{"compound": "amorphous SiO₂ with 4.1 OH/nm²", "system": "W(CO)6 adsorbed on a full inhibitor layer of (dimethylamino)trimethylsilane (bound by SiMe3(NMe2) + H* → SiC3H9* + C2H7N; 2.8 per nm²), less one molecule per cell,, 1.45 nm² of surface per supercell", "method": "ωB97M-V//r2SCAN+rVV10", "remark": "not checked against measurements; one patch of a glass that a learned potential made; the slab has a lower form", "E_ads of the molecule (negative = bound) [eV]": -0.67}
{"compound": "amorphous Si3N4 with 4.3 NH2 and 4.3 NH per nm²", "system": "trichloro(cyclopentadienyl)hafnium adsorbed on a full inhibitor layer of acetic acid (bound by AcOH + NH2* → C2H3O2* + NH3; 4.3 per nm²), 1.16 nm² cell", "method": "HSE06-D3(BJ)//r2SCAN+rVV10", "remark": "not checked against measurements; one patch of a glass that a learned potential made; the slab has a lower form", "E_ads of the molecule (negative = bound) [eV]": -1.03}
{"compound": "clean ruthenium (0001) surface", "system": "(cyclopentadienyl)tris(dimethylamido)hafnium adsorbed on a full inhibitor layer of ethanol (bound by EtOH → C2H5O* + ½ H2; 5.7 per nm²), less one molecule per cell,, 1.57 nm² of surface per supercell", "method": "optB88-vdW//r2SCAN+rVV10", "remark": "not checked against measurements", "E_ads of the molecule (negative = bound) [eV]": -0.86}
{"compound": "amorphous Al₂O₃ with 7.2 OH/nm²", "system": "tetrakis(dimethylamido)hafnium adsorbed on a full inhibitor layer of acetic acid (bound by AcOH + OH* → C2H3O2* + H2O; 5.4 per nm²), less one molecule per cell,, 1.11 nm² of surface per supercell", "method": "optB88-vdW//r2SCAN+rVV10", "remark": "not checked against measurements; one patch of a glass that a learned potential made; the reference layer relaxed to a lower form; the slab has a lower form", "E_ads of the molecule (negative = bound) [eV]": -1.21}
{"compound": "bare TiN(100)", "system": "SiH2I2 adsorbed on a full inhibitor layer of aniline (bound by aniline → C6H6N* + ½ H2; 4.5 per nm²), less one molecule per cell,, 1.78 nm² cell", "method": "rev-vdW-DF2//r2SCAN+rVV10", "remark": "not checked against measurements", "E_ads of the molecule (negative = bound) [eV]": -0.69}
{"compound": "amorphous HfO₂ with 6.7 OH/nm²", "system": "methoxo(methyl)bis(methylcyclopentadienyl)hafnium adsorbed, 1.19 nm² of surface per supercell", "method": "optB88-vdW//r2SCAN+rVV10", "remark": "not checked against measurements; one patch of a glass that a learned potential made", "E_ads of the molecule (negative = bound) [eV]": -1.71}
{"compound": "bare W(110)", "system": "Mo(CO)6 adsorbed on a full inhibitor layer of ethanethiol (bound by EtSH → C2H5S* + ½ H2; 6.1 per nm²), less one molecule per cell,, 1.48 nm² cell", "method": "rev-vdW-DF2//r2SCAN+rVV10", "remark": "not checked against measurements", "E_ads of the molecule (negative = bound) [eV]": -0.22}